MgZrRhIn (space group F-43m), V_Zr (q = 0) defect, pure-element reservoirs, 32-atom supercell
functional: PET-OMat-S (machine-learned potential)
formation energy: -0.23 eV

Sn3GeS3Se5 (space group P3m1), V_Se (q = 0) defect (site 3 of 5), pure-element reservoirs, 48-atom supercell
functional: r2SCAN+rVV10
formation energy: 1.65 eV

ordered WS1.5Te0.5 (space group P2/m), two-dimensional (2D) nanosheet, 1-layer slab
functional: r2SCAN+D3(BJ)-ATM+SOC
theoretical smallest direct gap: 1.429 eV

VS2N3Br2 (space group P-1)
functional: r2SCAN+D3(BJ)
lattice constant a: 5.934 Å
lattice constant b: 7.375 Å
lattice constant c: 8.014 Å

MgTi3Co4 (space group R-3m), Mg_Co (q = 0) defect (next to 6 Co, 3 Mg and 5 Ti), pure-element reservoirs, 32-atom supercell
functional: PET-OMat-S (machine-learned potential)
formation energy: 1.75 eV

FeRh2Sn (space group I4/mmm), (100) surface, 4.1 Å film
functional: r2SCAN
work function: 4.46 eV

Ca3Ga2P4 (space group C2/c)
functional: r2SCAN
lattice constant a: 12.62 Å
lattice constant b: 9.854 Å
lattice constant c: 6.450 Å
β of the conventional cell: 91.01 °

NaZnSO4F (space group C2/c), Se_O defect (site 2 of 2), on 1 of 16 sublattice sites
functional: HSE06
lattice constant a: 7.621 Å
lattice constant b: 8.679 Å
lattice constant c: 7.015 Å
mean distance from the doped site to its nearest neighbour: 2.160 Å
change in volume per atom: 13.65 %

In4GaAl3P8 (space group Pm), neutral In vacancy (site 4 of 4), 32-atom cell, from the pure elements
functional: MACE-MPA-0 (machine-learned potential)
formation energy: 2.47 eV

FrAgF5 (space group C2/m), (1 0 0) face, film thickness 13.3 Å
functional: PBEsol
surface energy: 0.08 J/m2

Mn3Fe2Co2 (space group R3m), (11-20) face, film thickness 4.8 Å
functional: MEAM (force field)
surface energy: 1.86 J/m2

Ga7Te10 (space group R32), P substituting for Te (site 3 of 5), 1 in 20
functional: HSE06
theoretical widest gap near the Fermi level: 1.398 eV
theoretical gap between filled and empty levels: 0.000 eV

LaGe2NbO8 (space group I-4), V_Nb (q = 0) defect, 60 atoms per supercell
functional: TM
net spin moment of the cell: 3 μB
largest spin moment on one atom: 0.421 μB

IrRh2Co4 (space group C2/m)
functional: PBEsol
bulk modulus: 243 GPa

Pt13Ag3 (space group P-6m2), neutral Pt vacancy (next to 2 Ag and 10 Pt), 48-atom cell, Pt-rich
functional: BLYP
remark: doubtful: it includes the strain energy of another functional's geometry
formation energy: -0.32 eV

MgCdZnSe3 (space group P3m1), (11-20) face, film thickness 4.2 Å
functional: PET-OMAD-S (machine-learned potential)
surface energy: 0.33 J/m2

PbMn2O6 (space group P-31m), (11-20) face, film thickness 7.4 Å
functional: r2SCAN
remark: not the ground state
magnetic moment: 0.44 μB/atom

In4Ga3N7 (space group I-4m2), C_N defect (site 1 of 4), doped with 7.14% carbon
functional: OFR2
remark: doubtful
net spin moment of the cell: 0.248 μB
largest spin moment on one atom: 0.088 μB

HfPt6Cu (space group P4/mmm), Pt_Cu (q = 0) defect, pure-element reservoirs, 32-atom supercell
functional: r2SCAN+SOC
formation energy: 0.64 eV

Ta2NbW3 (space group Cmmm), W_Ta (q = 0) defect (site 2 of 3), pure-element reservoirs, 36-atom supercell
functional: PET-OMat-S (machine-learned potential)
formation energy: -0.03 eV

Ge14Sb2Se19 (space group R3), distant pair
functional: r2SCAN+rVV10
density of states within about 0.4 eV of the Fermi level: 0.278 states/eV per atom

Pt7Ag (space group Fm-3m), V_Ag (q = 0) defect, 32-atom simulation cell, Pt-rich chemical potentials
functional: HSE06
remark: doubtful: it includes the strain energy of another functional's geometry
formation energy: 0.39 eV

NiAl2 (space group Immm)
functional: PBEsol
formation energy: -0.40 eV/atom

BaZnBiSb (space group I4/mmm), (1 0 0) face, film thickness 9.1 Å
functional: PBEsol
mean distance to the nearest neighbour: 2.947 Å
distance between the film's outermost nuclei: 7.970 Å
shortest distance between two atoms: 2.618 Å